DFT results

## MnGa in P213, at 15 GPa
PBEsol results
net spin moment: 0.81 Bohr magnetons per atom

## InFeF6 in P-1, -0.5% uniaxial strain along [11-20]
HSE06 results
net spin moment: 0.00 Bohr magnetons per atom

## CsNaCrCl6 in P312
HSE06 results
net spin moment: 0.22 Bohr magnetons per atom

## ScTiFe4 in F-43m
SOGGA results
remark: doubtful
net spin moment: 0.90 Bohr magnetons per atom

## CuSiO3 in Pmma, +3% uniaxial strain along [010], other dimensions held
r²SCAN+rVV10 results
remark: not the ground state
net spin moment: 0.20 Bohr magnetons per atom

## Na2MnO2 in P-3m1
r2SCAN results
net spin moment: 0.86 Bohr magnetons per atom

## NaDyS2 in R-3m
PBEsol results
net spin moment: 1.25 Bohr magnetons per atom

## MnRh2Ga in Fm-3m
HSEsol results
net spin moment: 1.18 Bohr magnetons per atom

## EuTi2Ir2 in I4/mmm
PBEsol+U results
net spin moment: 1.47 Bohr magnetons per atom

## Mn5Hg2S6Se in Imm2
PBEsol results
remark: not the ground state
net spin moment: 1.73 Bohr magnetons per atom

## spinel MgV2O4 in Fd-3m, +0.8% uniaxial strain along [001]
r²SCAN+rVV10 results
remark: not the ground state
net spin moment: 0.57 Bohr magnetons per atom

## NbMoSeTe3 in P3m1, -3% biaxial strain in the (0001) plane
optB86b-vdW results
remark: doubtful: a missing or small moment may come from starting with too little spin, or none
net spin moment: 0.00 Bohr magnetons per atom

## WVS2Se2 in P-6m2
r2SCAN results
net spin moment: 0.17 Bohr magnetons per atom

## SrMn2Bi2 in I4/mmm, at 0.5 GPa
PBEsol+SOC results
net spin moment: 0.00 Bohr magnetons per atom

## Ni5In in P-62m
PBEsol+SOC results
net spin moment: 0.22 Bohr magnetons per atom

## AcCuF6 in C2/m, at 5 GPa
r2SCAN results
net spin moment: 0.00 Bohr magnetons per atom